LAK on r2SCAN geometries predicts that an O atom (neighbours Ga at 1.88 Å (which has 4 O), Zn at 2.09 Å (5 O), In at 2.21 Å (4 O), In at 2.36 Å (5 O); 3.15 Å from the defect) at an O vacancy (charge +1; the missing O was bonded to 2 In and 1 Zn; nearest metals In at 1.9 Å, In at 1.9 Å, Zn at 2.9 Å, Zn at 3.4 Å and Ga at 3.6 Å) in amorphous InGaZnO4 (remark: not checked against measurements; a learned potential made the glass; this form is never the stable one in HSE06) has an isotropic ¹⁷O hyperfine constant a_iso of -80.0 MHz, a smallest-magnitude principal value of the ¹⁷O hyperfine tensor of -64.0 MHz, an intermediate-magnitude ¹⁷O A-tensor principal component of -64.0 MHz and a principal ¹⁷O HFCC (largest in magnitude) of -112 MHz.
DFT (r2SCAN) predicts that the Au_{Ga} defect in zinc blende gallium phosphide (net spin 2 μB at charge 0 and 1 μB at charge -1) (remark: the spin is unsure; such barriers missed their lab check, and real ones can be far lower) has an Eb (Marcus), hole capture, q = -1 of 0.22 eV.
HISS gives interstitial H near the interface of amorphous Al2O3 on bixbyite In2O3(001) (7.3 Å into the bixbyite In2O3 from interface 1, bonded to 1 O at charge +1, bonded to 2 In at charge -1, Fermi level at the VBM of bixbyite In2O3, against H2 molecules) (remark: one site in one model; its depth differs with its charge; not checked against measurements) a defect formation energy E_f for q = +1 of -3.39 eV.
PBEsol + defect scattering theory gives interstitial C in LaSi2 in I41/amd (remark: not checked against measurements) an orientationally averaged specific residual resistivity (dilute limit) of 21.6 μΩ cm per at.%.
HSE06 (relaxed in HSE06) predicts that self-trapped holes (a peroxide at charge +2) in amorphous In-Ga-Zn oxide (In:Ga:Zn = 2:1:3) (on atoms within a few Å of an O site at the top of the valence band, originally bonded to Zn at 1.93 Å, In at 2.04 Å, In at 2.07 Å) (remark: a learned potential made the glass; not checked against measurements, and a related check on crystals missed; one site in one model) has a correlation energy U of -0.25 eV.
r2SCAN+rVV10 with HSE06 band edges predicts that C on N's site in h-BN in P63/mmc (remark: this method missed its lab check on levels) has a ZPL energy for electron capture by the 0 charge state of 2.96 eV, a dFC (electron capture, initial charge state 0) of 0.35 eV, an average phonon energy for electron capture in charge state 0 of 163 meV, a lower bound on the Huang–Rhys factor S for electron capture in charge state 0 of 2.1, a classical nonradiative multiphonon (NMP) barrier for electron capture in charge state 0 of 4.86 eV and an emission linewidth at 300 K for electron capture by the 0 charge state of 0.56 eV.
HSE06 on r2SCAN+rVV10 geometries predicts that the 180° ferroelectric domain wall parallel to (010) in the polar orthorhombic (Pca2_1) phase of Zr0.929Ce0.071O2 (with the tetragonal pattern reversed and the polar layers in register, which is locally Pbca, one random arrangement of 168 sites) (remark: not checked against measurements) has a domain wall formation energy per unit area of 1 mJ/m² and a mean barrier for the wall to move one step, held flat (with oxygen crossing the cation plane) of 247 mJ/m².
DFT (LDA) gives polar Pca2₁ Hf0.5Zr0.5O2 containing Gd on 6.25% of cation sites together with compensating O-site vacancies on 1.56% of O sites (clamped to the polar phase's (001) plane at -3% biaxial strain, in its own lowest orientation, one quasi-random Hf15Zr15Gd2O63 cell) (remark: not checked against measurements) a shortest pseudocubic lattice parameter of 4.865 Å, a second-longest pseudocubic lattice parameter of 5.056 Å and a longest pseudocubic lattice parameter of 5.277 Å.